Task: estimate the DFT-r2SCAN result for NiRhCuIn in F-43m.
Answer: stiffness coefficient c11 206 GPa, stiffness coefficient c12 158 GPa and stiffness coefficient c44 90.5 GPa

Task: estimate the r2SCAN+rVV10 result for Ba2ZnP2 in Cmc21.
Answer: stiffness coefficient c44 21.3 GPa, stiffness coefficient c55 27.5 GPa and stiffness coefficient c66 34.3 GPa

Task: estimate the DFT-r2SCAN result for YNpO4(OH)2 in P-1.
Answer: stiffness coefficient c24 12.0 GPa, stiffness coefficient c25 7.9 GPa, stiffness coefficient c26 -3.1 GPa, stiffness coefficient c34 -12.5 GPa, stiffness coefficient c35 -3.6 GPa and stiffness coefficient c36 -2.6 GPa

Q: What does DFT-r2SCAN give for LaNiSn2 in Cmcm?
A: The stiffness coefficient c11 is 119 GPa, the stiffness coefficient c12 is 62.5 GPa, the stiffness coefficient c13 is 44.5 GPa, the stiffness coefficient c22 is 129 GPa, the stiffness coefficient c23 is 70.7 GPa and the stiffness coefficient c33 is 145 GPa.

Q: What does r2SCAN+U give for Sr4LaMn5O15 in C2/m?
A: The stiffness coefficient c46 is -5.5 GPa.

Task: estimate the DFT-r2SCAN result for YRh2B2C in I4/mmm.
Answer: stiffness coefficient c11 292 GPa, stiffness coefficient c12 179 GPa, stiffness coefficient c13 169 GPa, stiffness coefficient c33 309 GPa, stiffness coefficient c44 28.4 GPa and stiffness coefficient c66 149 GPa

Q: What does DFT-r2SCAN give for CaZnO2 in Pnma?
A: The stiffness coefficient c44 is 59.8 GPa, the stiffness coefficient c55 is 38.7 GPa and the stiffness coefficient c66 is 62.1 GPa.

Q: What does DFT-r2SCAN give for BaIrIn2 in Cmcm?
A: The stiffness coefficient c11 is 99.2 GPa, the stiffness coefficient c12 is 28.6 GPa, the stiffness coefficient c13 is 73.5 GPa, the stiffness coefficient c22 is 52.8 GPa, the stiffness coefficient c23 is 30.1 GPa and the stiffness coefficient c33 is 97.5 GPa.

Q: What does r2SCAN+rVV10 give for Cs2PbO2 in P-1?
A: The stiffness coefficient c24 is 0.4 GPa, the stiffness coefficient c25 is 1.0 GPa, the stiffness coefficient c26 is 0.4 GPa, the stiffness coefficient c34 is -5.0 GPa, the stiffness coefficient c35 is 0.7 GPa and the stiffness coefficient c36 is 1.0 GPa.

Q: What does DFT-r2SCAN give for SrNiIn2 in Cmcm?
A: The stiffness coefficient c11 is 76.8 GPa, the stiffness coefficient c12 is 56.9 GPa, the stiffness coefficient c13 is 21.6 GPa, the stiffness coefficient c22 is 81.7 GPa, the stiffness coefficient c23 is 47.8 GPa and the stiffness coefficient c33 is 104 GPa.

Q: What does r2SCAN+rVV10 give for La4Te7 in P-42m?
A: The stiffness coefficient c11 is 101 GPa, the stiffness coefficient c12 is 28.7 GPa, the stiffness coefficient c13 is 33.8 GPa, the stiffness coefficient c33 is 96.6 GPa, the stiffness coefficient c44 is 26.2 GPa and the stiffness coefficient c66 is 24.8 GPa.

Task: estimate the DFT-r2SCAN result for ScHf3S6 in C2/m.
Answer: stiffness coefficient c46 15.8 GPa

Q: What does r2SCAN+rVV10 give for In7Br9 in Pa-3?
A: The stiffness coefficient c11 is 32.9 GPa, the stiffness coefficient c12 is 10.7 GPa and the stiffness coefficient c44 is 8.3 GPa.

Q: What does DFT-r2SCAN give for Y4C7 in P21/c?
A: The stiffness coefficient c46 is 13.0 GPa.

Task: estimate the r2SCAN+rVV10 result for Sc5HfSb6 in C2/m.
Answer: stiffness coefficient c11 135 GPa, stiffness coefficient c12 41.0 GPa, stiffness coefficient c13 56.4 GPa, stiffness coefficient c22 136 GPa, stiffness coefficient c23 56.9 GPa and stiffness coefficient c33 119 GPa

Task: estimate the DFT-r2SCAN result for RbLiO in Pnma.
Answer: stiffness coefficient c44 3.3 GPa, stiffness coefficient c55 15.9 GPa and stiffness coefficient c66 8.7 GPa

Q: What does DFT-r2SCAN give for Ba2Pd5In4 in Fmmm?
A: The stiffness coefficient c11 is 98.7 GPa, the stiffness coefficient c12 is 46.6 GPa, the stiffness coefficient c13 is 73.4 GPa, the stiffness coefficient c22 is 83.3 GPa, the stiffness coefficient c23 is 52.1 GPa and the stiffness coefficient c33 is 136 GPa.

Task: estimate the DFT-r2SCAN result for Y2Ag3Au in P4mm.
Answer: stiffness coefficient c11 110 GPa, stiffness coefficient c12 74.7 GPa, stiffness coefficient c13 67.2 GPa, stiffness coefficient c33 155 GPa, stiffness coefficient c44 30.1 GPa and stiffness coefficient c66 67.1 GPa

Q: What does r2SCAN+rVV10 give for C8H8ClCuN2 in P-1?
A: The stiffness coefficient c45 is 0.4 GPa, the stiffness coefficient c46 is 1.7 GPa and the stiffness coefficient c56 is 0.6 GPa.

Task: estimate the r2SCAN+U result for ZnMnO2 in Pna21.
Answer: stiffness coefficient c44 30.0 GPa, stiffness coefficient c55 29.9 GPa and stiffness coefficient c66 31.8 GPa

Q: What does r2SCAN+rVV10 give for Sn2Se3 in Pnma (remark: elastically unstable)?
A: The stiffness coefficient c44 is 18.1 GPa, the stiffness coefficient c55 is 19.9 GPa and the stiffness coefficient c66 is -4.3 GPa.

Q: What does r2SCAN+rVV10 give for C11H10N4O3 in P-1?
A: The stiffness coefficient c24 is 11.7 GPa, the stiffness coefficient c25 is 4.6 GPa, the stiffness coefficient c26 is 7.8 GPa, the stiffness coefficient c34 is 10.5 GPa, the stiffness coefficient c35 is -1.9 GPa and the stiffness coefficient c36 is 0.2 GPa.

Q: What does DFT-r2SCAN give for Ca3Ga2Ge4O14 in C2?
A: The stiffness coefficient c44 is 40.5 GPa, the stiffness coefficient c55 is 45.0 GPa, the stiffness coefficient c66 is 38.7 GPa, the stiffness coefficient c15 is -9.3 GPa, the stiffness coefficient c25 is 6.6 GPa and the stiffness coefficient c35 is 4.3 GPa.

Task: estimate the DFT-r2SCAN result for Zr6RhZn in R-3.
Answer: stiffness coefficient c11 157 GPa, stiffness coefficient c12 59.8 GPa, stiffness coefficient c13 83.3 GPa, stiffness coefficient c33 180 GPa, stiffness coefficient c44 25.5 GPa and stiffness coefficient c14 12.1 GPa